Calculated properties

According to a collision-limit estimate on PBE0-D3(BJ), the gas-phase reaction SiMe2(NMe2)2 → SiMe(NMe2)2 + Me (remark: not checked against measurements) has a log10 of an upper bound on the high-pressure rate constant in s⁻¹ at 200 °C of -21.7, a log10 of an upper bound on the high-pressure rate constant in s⁻¹ at 300 °C of -14.6 and a log10 of an upper bound on the high-pressure rate constant in s⁻¹ at 400 °C of -9.6.
At the a collision-limit estimate on ωB97M-V//PBE0-D3(BJ) level, the gas-phase reaction InMe2(iPr-amd) → InMe2 + iPr-amd (iPr-amd: N,N'-diisopropylacetamidinato) (remark: not checked against measurements) shows a log10 of an upper bound on the high-pressure rate constant in s⁻¹ at 200 °C of -20.0, a log10 of an upper bound on the high-pressure rate constant in s⁻¹ at 300 °C of -12.9 and a log10 of an upper bound on the high-pressure rate constant in s⁻¹ at 400 °C of -7.9.
According to a collision-limit estimate on PBE0-D3(BJ), the gas-phase reaction SiCpMe3 → SiCpMe2 + Me (remark: not checked against measurements) has a log10 of an upper bound on the high-pressure rate constant in s⁻¹ at 200 °C of -22.1, a log10 of an upper bound on the high-pressure rate constant in s⁻¹ at 300 °C of -15.0 and a log10 of an upper bound on the high-pressure rate constant in s⁻¹ at 400 °C of -10.0.
At the a collision-limit estimate on PBE0-D3(BJ) level, the gas-phase reaction BH2(OH) → BH2 + OH (remark: not checked against measurements) shows a log10 of an upper bound on the high-pressure rate constant in s⁻¹ at 200 °C of -50.6, a log10 of an upper bound on the high-pressure rate constant in s⁻¹ at 300 °C of -38.6 and a log10 of an upper bound on the high-pressure rate constant in s⁻¹ at 400 °C of -30.2.
According to a collision-limit estimate on ωB97M(2)//PBE0-D3(BJ), the gas-phase reaction GaBr3(PH3) → GaBr3 + PH3 (remark: not checked against measurements) has a log10 of an upper bound on the high-pressure rate constant in s⁻¹ at 200 °C of 10.4, a log10 of an upper bound on the high-pressure rate constant in s⁻¹ at 300 °C of 11.6 and a log10 of an upper bound on the high-pressure rate constant in s⁻¹ at 400 °C of 12.4.
According to a collision-limit estimate on r2SCAN-D4//PBE0-D3(BJ), the gas-phase reaction CHI3 → CI3 + H (remark: not checked against measurements) has a log10 of an upper bound on the high-pressure rate constant in s⁻¹ at 200 °C of -22.7, a log10 of an upper bound on the high-pressure rate constant in s⁻¹ at 300 °C of -15.8 and a log10 of an upper bound on the high-pressure rate constant in s⁻¹ at 400 °C of -10.9.
According to a collision-limit estimate on r2SCAN-D4//PBE0-D3(BJ), the gas-phase reaction HfCl3(OtBu) → HfCl3 + OtBu (remark: not checked against measurements) has a log10 of an upper bound on the high-pressure rate constant in s⁻¹ at 200 °C of -36.8, a log10 of an upper bound on the high-pressure rate constant in s⁻¹ at 300 °C of -27.0 and a log10 of an upper bound on the high-pressure rate constant in s⁻¹ at 400 °C of -20.1.
At the a collision-limit estimate on PBE0-D3(BJ) level, the gas-phase reaction WF2(OH)4 → WF(OH)4 + F (remark: not checked against measurements) shows a log10 of an upper bound on the high-pressure rate constant in s⁻¹ at 200 °C of -32.0, a log10 of an upper bound on the high-pressure rate constant in s⁻¹ at 300 °C of -23.5 and a log10 of an upper bound on the high-pressure rate constant in s⁻¹ at 400 °C of -17.6.
According to a collision-limit estimate on r2SCAN-D4//PBE0-D3(BJ), the gas-phase reaction GeCl3(NMe2) → GeCl2(NMe2) + Cl (remark: not checked against measurements) has a log10 of an upper bound on the high-pressure rate constant in s⁻¹ at 200 °C of -21.3, a log10 of an upper bound on the high-pressure rate constant in s⁻¹ at 300 °C of -14.5 and a log10 of an upper bound on the high-pressure rate constant in s⁻¹ at 400 °C of -9.8.
According to a collision-limit estimate on ωB97M(2)//PBE0-D3(BJ), the gas-phase reaction In(NMe2)(OH)2 → In(OH)2 + NMe2 (remark: not checked against measurements) has a log10 of an upper bound on the high-pressure rate constant in s⁻¹ at 200 °C of -6.4, a log10 of an upper bound on the high-pressure rate constant in s⁻¹ at 300 °C of -1.9 and a log10 of an upper bound on the high-pressure rate constant in s⁻¹ at 400 °C of 1.2.
At the a collision-limit estimate on ωB97M-V//PBE0-D3(BJ) level, the gas-phase reaction SiCl3(OiPr) → SiCl2(OiPr) + Cl (remark: not checked against measurements) shows a log10 of an upper bound on the high-pressure rate constant in s⁻¹ at 200 °C of -35.1, a log10 of an upper bound on the high-pressure rate constant in s⁻¹ at 300 °C of -25.9 and a log10 of an upper bound on the high-pressure rate constant in s⁻¹ at 400 °C of -19.4.
At the a collision-limit estimate on CCSD(T)//PBE0-D3(BJ) level, the gas-phase reaction AlMe2(NiPr2) → AlMe2 + NiPr2 (remark: not checked against measurements) shows a log10 of an upper bound on the high-pressure rate constant in s⁻¹ at 200 °C of -23.4, a log10 of an upper bound on the high-pressure rate constant in s⁻¹ at 300 °C of -15.8 and a log10 of an upper bound on the high-pressure rate constant in s⁻¹ at 400 °C of -10.6.